DFT results

[PBEsol] TaNi2Al, (110)-oriented film, about 13 Å thick: workfunction = 4.5 eV